Computed values

HSE06-D3//r2SCAN+rVV10 gives CF on α-cristobalite SiO₂(101) with 4.9 single silanols per nm² (coverage 0.61 per nm², reacted: CHOF (with OH from the surface, on Si)) (remark: the same calculation in r2SCAN+rVV10 missed its lab check; other products may be lower) an E_ads for reactive adsorption from the gas phase (negative if exothermic) of -2.12 eV.